Simulation summary

crystal  space group  system  method  remark  result
titanium monoboride  Pnma  averaged over orientations, single crystal with fully diffuse surfaces  PBEsol + a Boltzmann size-effect model  not checked against measurements; its bulk resistivity comes from a calculation that missed its lab check  295 K resistivity of a 5 nm-thick film 31.2 μΩ-cm; 295 K resistivity of a 10 nm-thick film 24.6 μΩ-cm; 295 K resistivity of a 20 nm-thick film 21.2 μΩ-cm; 295 K resistivity of a 50 nm-thick film 19.3 μΩ-cm
hexagonal molybdenum phosphide  -  (0001) top surface, current along [11-20], single crystal with fully diffuse surfaces  r2SCAN + a Boltzmann size-effect model  not checked against measurements; its bulk resistivity comes from a calculation that missed its lab check  295 K resistivity of a 5 nm-thick film 24.1 μΩ-cm; 295 K resistivity of a 10 nm-thick film 18.3 μΩ-cm; 295 K resistivity of a 20 nm-thick film 15.2 μΩ-cm
Ga1 Li2 Pt1  F-43m  averaged over orientations, single crystal with fully diffuse surfaces  r2SCAN + a Boltzmann size-effect model  not checked against measurements; its bulk resistivity comes from a calculation that missed its lab check  295 K resistivity of a 5 nm-thick film 16.7 μΩ-cm; 295 K resistivity of a 10 nm-thick film 12.7 μΩ-cm; 295 K resistivity of a 20 nm-thick film 10.5 μΩ-cm; 295 K resistivity of a 50 nm-thick film 9.27 μΩ-cm
Ca1 Ni2 P2  I4/mmm  averaged over orientations, single crystal with fully diffuse surfaces  RPBE + a Boltzmann size-effect model  not checked against measurements; its bulk resistivity comes from a calculation that missed its lab check  295 K resistivity of a 5 nm-thick film 29.3 μΩ-cm; 295 K resistivity of a 10 nm-thick film 22.9 μΩ-cm; 295 K resistivity of a 20 nm-thick film 19.4 μΩ-cm; 295 K resistivity of a 50 nm-thick film 17.4 μΩ-cm
Heusler MgNi2Sn  -  averaged over orientations, single crystal with fully diffuse surfaces  r2SCAN with spin–orbit coupling + a Boltzmann size-effect model  not checked against measurements; its bulk resistivity comes from a calculation that missed its lab check  295 K resistivity of a 5 nm-thick film 17.5 μΩ-cm; 295 K resistivity of a 10 nm-thick film 13.4 μΩ-cm; 295 K resistivity of a 20 nm-thick film 11.1 μΩ-cm; 295 K resistivity of a 50 nm-thick film 9.60 μΩ-cm
C6 Li1  P6/mmm  averaged over orientations, single crystal with fully diffuse surfaces  RPBE + a Boltzmann size-effect model  not checked against measurements; its bulk resistivity comes from a calculation that missed its lab check  295 K resistivity of a 5 nm-thick film 39.7 μΩ-cm; 295 K resistivity of a 10 nm-thick film 27.0 μΩ-cm; 295 K resistivity of a 20 nm-thick film 19.6 μΩ-cm; 295 K resistivity of a 50 nm-thick film 14.6 μΩ-cm
L12 TaIr3  Pm-3m  (110) top surface, current in that plane and perpendicular to [001], single crystal with fully diffuse surfaces  r2SCAN + a Boltzmann size-effect model  not checked against measurements; its bulk resistivity comes from a calculation that missed its lab check  295 K resistivity of a 5 nm-thick film 17.9 μΩ-cm; 295 K resistivity of a 10 nm-thick film 13.6 μΩ-cm; 295 K resistivity of a 20 nm-thick film 11.0 μΩ-cm
In3 Pd2  P-3m1  averaged over orientations, single crystal with fully diffuse surfaces  PBEsol + a Boltzmann size-effect model  not checked against measurements; its bulk resistivity comes from a calculation that missed its lab check  295 K resistivity of a 5 nm-thick film 23.3 μΩ-cm; 295 K resistivity of a 10 nm-thick film 16.7 μΩ-cm; 295 K resistivity of a 20 nm-thick film 13.0 μΩ-cm; 295 K resistivity of a 50 nm-thick film 10.7 μΩ-cm
Ag1 Al1 Li2  F-43m  averaged over orientations, single crystal with fully diffuse surfaces  r2SCAN with spin–orbit coupling + a Boltzmann size-effect model  not checked against measurements; its bulk resistivity comes from a calculation that missed its lab check  295 K resistivity of a 5 nm-thick film 14.8 μΩ-cm; 295 K resistivity of a 10 nm-thick film 10.9 μΩ-cm; 295 K resistivity of a 20 nm-thick film 8.74 μΩ-cm; 295 K resistivity of a 50 nm-thick film 7.43 μΩ-cm
Ca2 Mg1 Pt2  Immm  (001) top surface, current along [100], single crystal with fully diffuse surfaces  r2SCAN + a Boltzmann size-effect model  not checked against measurements; its bulk resistivity comes from a calculation that missed its lab check  295 K resistivity of a 5 nm-thick film 15.0 μΩ-cm; 295 K resistivity of a 10 nm-thick film 11.8 μΩ-cm; 295 K resistivity of a 20 nm-thick film 10.0 μΩ-cm
B19 WIr  Pmma  (100) top surface, current along [010], single crystal with fully diffuse surfaces  r2SCAN + a Boltzmann size-effect model  not checked against measurements; its bulk resistivity comes from a calculation that missed its lab check  295 K resistivity of a 5 nm-thick film 16.6 μΩ-cm; 295 K resistivity of a 10 nm-thick film 14.3 μΩ-cm; 295 K resistivity of a 20 nm-thick film 12.9 μΩ-cm
Al3 Zr4  P6/mmm  (10-11) top surface, current along [-12-10], single crystal with fully diffuse surfaces  r2SCAN + a Boltzmann size-effect model  not checked against measurements; its bulk resistivity comes from a calculation that missed its lab check  295 K resistivity of a 5 nm-thick film 51.6 μΩ-cm; 295 K resistivity of a 10 nm-thick film 40.6 μΩ-cm; 295 K resistivity of a 20 nm-thick film 34.9 μΩ-cm
CrB-type niobium monoboride  -  (010) top surface, current along [001], single crystal with fully diffuse surfaces  r2SCAN + a Boltzmann size-effect model  not checked against measurements; its bulk resistivity comes from a calculation that missed its lab check  295 K resistivity of a 5 nm-thick film 20.6 μΩ-cm; 295 K resistivity of a 10 nm-thick film 14.8 μΩ-cm; 295 K resistivity of a 20 nm-thick film 11.5 μΩ-cm
Au2Be  I4/mmm  (100) top surface, current along [010], single crystal with fully diffuse surfaces  r2SCAN + a Boltzmann size-effect model  not checked against measurements; its bulk resistivity comes from a calculation that missed its lab check  295 K resistivity of a 5 nm-thick film 18.0 μΩ-cm; 295 K resistivity of a 10 nm-thick film 13.1 μΩ-cm; 295 K resistivity of a 20 nm-thick film 10.5 μΩ-cm
Cu4 Mg1 Y1  F-43m  (110) top surface, current in that plane and perpendicular to [1-10], single crystal with fully diffuse surfaces  r2SCAN + a Boltzmann size-effect model  not checked against measurements; its bulk resistivity comes from a calculation that missed its lab check  295 K resistivity of a 5 nm-thick film 27.1 μΩ-cm; 295 K resistivity of a 10 nm-thick film 20.2 μΩ-cm; 295 K resistivity of a 20 nm-thick film 16.5 μΩ-cm
Mg2 Rh1  I4/mmm  averaged over orientations, single crystal with fully diffuse surfaces  r2SCAN with spin–orbit coupling + a Boltzmann size-effect model  not checked against measurements; its bulk resistivity comes from a calculation that missed its lab check  295 K resistivity of a 5 nm-thick film 18.2 μΩ-cm; 295 K resistivity of a 10 nm-thick film 12.6 μΩ-cm; 295 K resistivity of a 20 nm-thick film 9.51 μΩ-cm; 295 K resistivity of a 50 nm-thick film 7.50 μΩ-cm
Au2 Y1  I4/mmm  (110) top surface, current in that plane and perpendicular to [1-11], single crystal with fully diffuse surfaces  r2SCAN + a Boltzmann size-effect model  not checked against measurements; its bulk resistivity comes from a calculation that missed its lab check  295 K resistivity of a 5 nm-thick film 28.6 μΩ-cm; 295 K resistivity of a 10 nm-thick film 20.1 μΩ-cm; 295 K resistivity of a 20 nm-thick film 15.5 μΩ-cm
Au1 Ga1 Li2  F-43m  (110) top surface, current in that plane and perpendicular to [1-10], single crystal with fully diffuse surfaces  r2SCAN + a Boltzmann size-effect model  not checked against measurements; its bulk resistivity comes from a calculation that missed its lab check  295 K resistivity of a 5 nm-thick film 16.7 μΩ-cm; 295 K resistivity of a 10 nm-thick film 12.8 μΩ-cm; 295 K resistivity of a 20 nm-thick film 10.6 μΩ-cm
NiCuSb2  P-3m1  (0001) top surface, current along [11-20], single crystal with fully diffuse surfaces  r2SCAN + a Boltzmann size-effect model  not checked against measurements; its bulk resistivity comes from a calculation that missed its lab check  295 K resistivity of a 5 nm-thick film 18.3 μΩ-cm; 295 K resistivity of a 10 nm-thick film 13.2 μΩ-cm; 295 K resistivity of a 20 nm-thick film 10.5 μΩ-cm
Li2RhGa  F-43m  averaged over orientations, single crystal with fully diffuse surfaces  r2SCAN with spin–orbit coupling + a Boltzmann size-effect model  not checked against measurements; its bulk resistivity comes from a calculation that missed its lab check  295 K resistivity of a 5 nm-thick film 17.2 μΩ-cm; 295 K resistivity of a 10 nm-thick film 12.8 μΩ-cm; 295 K resistivity of a 20 nm-thick film 10.5 μΩ-cm; 295 K resistivity of a 50 nm-thick film 9.13 μΩ-cm
A15 Mo3Ge  Pm-3n  averaged over orientations, single crystal with fully diffuse surfaces  RPBE + a Boltzmann size-effect model  not checked against measurements; its bulk resistivity comes from a calculation that missed its lab check  295 K resistivity of a 5 nm-thick film 26.0 μΩ-cm; 295 K resistivity of a 10 nm-thick film 21.3 μΩ-cm; 295 K resistivity of a 20 nm-thick film 18.9 μΩ-cm; 295 K resistivity of a 50 nm-thick film 17.6 μΩ-cm
L12 NbZn3  -  (110) top surface, current in that plane and perpendicular to [001], single crystal with fully diffuse surfaces  r2SCAN + a Boltzmann size-effect model  not checked against measurements; its bulk resistivity comes from a calculation that missed its lab check  295 K resistivity of a 5 nm-thick film 23.3 μΩ-cm; 295 K resistivity of a 10 nm-thick film 17.7 μΩ-cm; 295 K resistivity of a 20 nm-thick film 14.6 μΩ-cm
CrB-type calcium monosilicide  -  (011) top surface, current along [100], single crystal with fully diffuse surfaces  r2SCAN + a Boltzmann size-effect model  not checked against measurements; its bulk resistivity comes from a calculation that missed its lab check  295 K resistivity of a 5 nm-thick film 72.9 μΩ-cm; 295 K resistivity of a 10 nm-thick film 56.6 μΩ-cm; 295 K resistivity of a 20 nm-thick film 47.8 μΩ-cm
Be2 Cu1  Fd-3m  (111) top surface, current in that plane and perpendicular to [10-1], single crystal with fully diffuse surfaces  r2SCAN + a Boltzmann size-effect model  not checked against measurements; its bulk resistivity comes from a calculation that missed its lab check  295 K resistivity of a 5 nm-thick film 13.8 μΩ-cm; 295 K resistivity of a 10 nm-thick film 9.78 μΩ-cm; 295 K resistivity of a 20 nm-thick film 7.43 μΩ-cm